Computed values

When a lanthanum atom occupying an aluminum lattice site (La(Al)) in Y3Al5O12 garnet (site 16a at 0 0 0) is calculated with DD-RSH-CAM, the full width at half maximum of the emission band at 300 K for electron capture at charge +1 is 0.87 eV.
We ran r2SCAN with HSE06 band edges on an antimony atom occupying a germanium lattice site (Sb(Ge)) in Sr3Ge2B6O16 (space group P-1) and found that its number of unpaired electrons (q = +1) is 0.00, its number of unpaired electrons (q = 0) is 1 and its number of unpaired electrons (q = -1) is 0.00.
When a (101)-oriented surface of Pb(AsF6)F (space group P-1) (F-terminated, with Pb and F beneath) is calculated with r2SCAN+rVV10, the surface relaxation Δz of the outer F atoms (relative to the slab center, outward positive) is 0.13 Å.
When a neutral vacant oxygen site (Va(O)) in silver indium tungsten oxide (space group P2/c) (site 4g at 0.37 0.4 0.45, O-rich) is calculated with r²SCAN, the defect formation energy (no ionic relaxation) is 5.20 eV and the change in total magnetization is 0.0 μ_B.